- Ba2EuTaO6 (R-3, No. 148): r²SCAN and HSE06 max. polar LO freq. 690 cm⁻¹
- SrCoAs2O7 (P21/c, No. 14): r²SCAN+U and HSE06 max. polar LO freq. 930 cm⁻¹
- CuInAl4S8 (R3m, No. 160): DFT (r2SCAN) max. polar LO freq. 459 cm⁻¹
- Ca2Cu(PO4)2 (P-1): r²SCAN and HSE06 max. polar LO freq. 1125 cm⁻¹
- AgPSe3 (C2/m): r²SCAN and r²SCAN+rVV10 max. polar LO freq. 466 cm⁻¹
- Mg4W2O9 (C2/c): r²SCAN+U and HSE06 max. polar LO freq. 859 cm⁻¹
- SrNiF5 (C2/c): r²SCAN+U and HSE06 (remark: has imaginary modes) max. polar LO freq. 718 cm⁻¹
- marcasite-type OsAs2: DFT (r2SCAN) max. polar LO freq. 288 cm⁻¹
- TmMoO4F (P21/c, No. 14): DFT (r2SCAN) max. polar LO freq. 998 cm⁻¹
- beta-cadmium oxalate: DFT (r2SCAN) max. polar LO freq. 1741 cm⁻¹
- BaAg2SiSeS3 (P1): DFT (r2SCAN) max. polar LO freq. 534 cm⁻¹
- HgZnS2 (Cm, No. 8): DFT (r2SCAN) max. polar LO freq. 328 cm⁻¹
- ZnSb2 (P21/c, No. 14): r²SCAN and r²SCAN+rVV10 max. polar LO freq. 222 cm⁻¹
- Ba4InNbO8 (Cmmm, No. 65): DFT (r2SCAN) max. polar LO freq. 667 cm⁻¹
- cubic cobalt(II,III) oxide: PBEsol+U max. polar LO freq. 699 cm⁻¹
- FeCrTeO6 (P42nm, No. 102): r²SCAN+U and HSE06 max. polar LO freq. 792 cm⁻¹
- Ba2CuTaO6 (Fm-3m): r²SCAN and HSE06 max. polar LO freq. 655 cm⁻¹
- BaSr3Te4 (Pm-3m, No. 221): r²SCAN and r²SCAN+rVV10 max. polar LO freq. 160 cm⁻¹
- Cu(IO3)2 (P21): r²SCAN and HSE06 max. polar LO freq. 826 cm⁻¹
- BiNi2InO6 (R3, No. 146): r²SCAN+U and HSE06 max. polar LO freq. 617 cm⁻¹
- Hf3O3N2 (Cmc21): DFT (r2SCAN) max. polar LO freq. 875 cm⁻¹
- RhNbO4 (I41md, No. 109): DFT (r2SCAN) max. polar LO freq. 813 cm⁻¹
- MgBeSe2 (I-42d, No. 122): DFT (r2SCAN) max. polar LO freq. 510 cm⁻¹
- PbBrCl (Pnma): r²SCAN and r²SCAN+rVV10 max. polar LO freq. 210 cm⁻¹
- Mg7Mn5O12 (P3m1, No. 156): r²SCAN+U and HSE06 max. polar LO freq. 691 cm⁻¹
- HgZnSe2 (Pmn21): r²SCAN and r²SCAN+rVV10 max. polar LO freq. 229 cm⁻¹
- PX-phase lead titanate: DFT (r2SCAN) max. polar LO freq. 819 cm⁻¹
- Pr3Si2O8Cl (C2/c, No. 15): DFT (r2SCAN) max. polar LO freq. 1036 cm⁻¹
- BaSi6ON8 (Imm2): DFT (r2SCAN) max. polar LO freq. 1238 cm⁻¹
- FePtSbO6 (P-31c, No. 163): r²SCAN+U and HSE06 max. polar LO freq. 699 cm⁻¹
- SrZrSi2O7 (C2, No. 5): DFT (r2SCAN) max. polar LO freq. 1087 cm⁻¹
- AgBO2 (I-42d): DFT (r2SCAN) max. polar LO freq. 999 cm⁻¹